First-principles data

PBE predicts that ZnMg3O4 [Pm-3m, No. 221] (biaxial ε∥ = -1%, (001) plane) (remark: without LO-TO splitting) has a maximum zone-center phonon frequency (no LO-TO splitting) of 523 1/cm.
CHGNet 0.3.0 (machine-learned potential) predicts that VNbTi2O8 [C2/m, No. 12] (remark: without LO-TO splitting) has a maximum zone-center phonon frequency (no LO-TO splitting) of 740 1/cm.
PBE predicts that CsCl-type MgLa (biaxial ε∥ = +0.5%, (110) plane) (remark: without LO-TO splitting) has a maximum zone-center phonon frequency (no LO-TO splitting) of 194 1/cm.
r2SCAN predicts that alpha′-InAg3 (+3% [001] uniaxial strain) (remark: doubtful: the k-mesh, or the interpolation on it, may be too coarse; without LO-TO splitting) has a maximum zone-center phonon frequency (no LO-TO splitting) of 149 1/cm.
PBE predicts that AlScP2 [P3m1, No. 156] (remark: without LO-TO splitting) has a maximum zone-center phonon frequency (no LO-TO splitting) of 384 1/cm.
PBEsol gives AlGa2As3 [P3m1, No. 156] (remark: without LO-TO splitting) a maximum zone-center phonon frequency (no LO-TO splitting) of 363 1/cm.
PET-OMat-S (machine-learned potential) gives a sheet of Sn2SeS3 (remark: without LO-TO splitting) a maximum zone-center phonon frequency (no LO-TO splitting) of 332 1/cm.
PBE gives GeTi2O6 [C2, No. 5] (remark: without LO-TO splitting) a maximum zone-center phonon frequency (no LO-TO splitting) of 940 1/cm.